Simulation summary

| Crystal | Space group | Theory | Mean interband ε″ (800–2500 nm) |
|---|---|---|---|
| Nb2NiSi2 | C2/m, monoclinic | DFT (r2SCAN) | 39 |